PBE gives IrCo4(100) surface (C2/m, #12) (d_slab = 3.6 Å) an average nearest-neighbor distance ⟨dNN⟩ of 2.404 angstrom, a z_max − z_min of the slab's atomic positions of 2.631 angstrom and a minimum distance between any two atoms of 2.376 angstrom. PBE predicts that the (010) surface plane of sinoite (Si2N2O) (d_slab = 8.3 Å) has an average nearest-neighbor distance ⟨dNN⟩ of 1.663 angstrom, a z_max − z_min of the slab's atomic positions of 7.018 angstrom and a minimum distance between any two atoms of 1.619 angstrom. PBEsol predicts that a two-dimensional (2D) nanosheet of Bi3Sb3Se3TeS5 has an average nearest-neighbor distance ⟨dNN⟩ of 2.763 angstrom, a vertical height h between the lowest and highest atoms of 7.075 angstrom, a lattice parameter a of 6.939 angstrom, a mean nearest-neighbour (NN) distance of tellurium for a coordination number of 3 of 2.974 angstrom and a mean nearest-neighbour (NN) distance of sulfur for a coordination number of 3 of 2.697 angstrom. PBE+D3(BJ) gives a sheet of PdTa2S3Se3 (Cm) (2 layers) an average nearest-neighbor distance ⟨dNN⟩ of 2.448 angstrom, a vertical height h between the lowest and highest atoms of 9.739 angstrom and an average spacing between neighboring layers of 5.961 angstrom. PBEsol predicts that the (11-20) surface of Ge3SSeTe (P3m1) (9.9 Å film) has an average nearest-neighbor distance ⟨dNN⟩ of 2.522 angstrom, a z_max − z_min of the slab's atomic positions of 8.242 angstrom and a minimum distance between any two atoms of 2.296 angstrom. r2SCAN predicts that the (0001) surface of α-quartz BeF2 (P3121) (8.8 Å film) (remark: doubtful) has an average nearest-neighbor distance ⟨dNN⟩ of 1.499 angstrom and a minimum distance between any two atoms of 1.401 angstrom. PBEsol predicts that WNi(110) surface (P4/mmm, #123) (d_slab = 11.3 Å) has an average nearest-neighbor distance ⟨dNN⟩ of 2.552 angstrom, a z_max − z_min of the slab's atomic positions of 9.246 angstrom and a minimum distance between any two atoms of 2.478 angstrom. r2SCAN gives the (11-20) surface of CaBe2As2 (P-3m1) (3.9 Å film) an average nearest-neighbor distance ⟨dNN⟩ of 2.345 angstrom, a z_max − z_min of the slab's atomic positions of 2.048 angstrom and a minimum distance between any two atoms of 2.207 angstrom. PBE+D3(BJ) gives a two-dimensional (2D) nanosheet of rhombohedral Sb2Se3 (R-3m, #166) (2L) an average nearest-neighbor distance ⟨dNN⟩ of 2.833 angstrom, a vertical height h between the lowest and highest atoms of 16.28 angstrom and an average spacing between neighboring layers of 9.405 angstrom. PBE predicts that chalcopyrite MgGeP2(110) surface (d_slab = 8.2 Å) has an average nearest-neighbor distance ⟨dNN⟩ of 2.357 angstrom, a z_max − z_min of the slab's atomic positions of 6.907 angstrom and a minimum distance between any two atoms of 2.216 angstrom. PBE predicts that TaW2(10-10) surface (P-3m1, #164) (d_slab = 15.8 Å) has an average nearest-neighbor distance ⟨dNN⟩ of 2.695 angstrom, a z_max − z_min of the slab's atomic positions of 14.07 angstrom and a minimum distance between any two atoms of 2.549 angstrom. PBEsol gives trigonal K2GeF6(10-10) surface (d_slab = 14.6 Å) an average nearest-neighbor distance ⟨dNN⟩ of 2.029 angstrom, a z_max − z_min of the slab's atomic positions of 12.79 angstrom and a minimum distance between any two atoms of 1.800 angstrom.